First-principles data

LaCr2Si2C (P4/mmm) / SevenNet-0 (machine-learned potential) (remark: without LO-TO splitting) / ω_max(Γ): 382 cm-1
GaAl2BP4 (P3m1) / DFT (r2SCAN) (remark: without LO-TO splitting) / ω_max(Γ): 700 cm-1
MgTiCu4In2 (P4/mmm) / PET-OMat-S (machine-learned potential) (remark: without LO-TO splitting) / ω_max(Γ): 244 cm-1
MgZn5S6 (P3m1) / DFT (r2SCAN) (remark: without LO-TO splitting) / ω_max(Γ): 406 cm-1
As2Se3 (P-3m1) / r2SCAN+D3(BJ) (remark: without LO-TO splitting) / ω_max(Γ): 260 cm-1
CsTl2BiF6 (R3) / hybrid DFT (HSE06) (remark: without LO-TO splitting) / ω_max(Γ): 435 cm-1
AgMg2GaTe4 (I-42m) / DFT-PBEsol (remark: without LO-TO splitting) / ω_max(Γ): 260 cm-1
Mg8Cu2AlZn (P422), +0.5% [001] uniaxial strain / DFT (r2SCAN) (remark: without LO-TO splitting) / ω_max(Γ): 310 cm-1
Ag2Pd3Zn (P4/mmm) / hybrid DFT (HSE06) (remark: without LO-TO splitting) / ω_max(Γ): 207 cm-1
AuSn2Sb (R-3m) / DFT (r2SCAN) (remark: without LO-TO splitting) / ω_max(Γ): 122 cm-1
Cd4Zn3S5Te2 (R3m), ε_biax = +1% in the (0001) plane, all other strains zero / DFT-PBEsol (remark: without LO-TO splitting) / ω_max(Γ): 315 cm-1
Lu2Al2GaN5 (R-3m) / DFT-PBEsol (remark: without LO-TO splitting) / ω_max(Γ): 705 cm-1
Heusler TiCo2Sn (Fm-3m) / DFT-PBEsol (remark: without LO-TO splitting) / ω_max(Γ): 229 cm-1
Ni6Cu2C (Fm-3m) / PET-OMat-S (machine-learned potential) (remark: without LO-TO splitting) / ω_max(Γ): 656 cm-1
AuCuSi (F-43m) / SevenNet-l3i5 (machine-learned potential) (remark: without LO-TO splitting) / ω_max(Γ): 260 cm-1
TaMo4VC3 (P3m1) / DFT-PBEsol (remark: without LO-TO splitting) / ω_max(Γ): 685 cm-1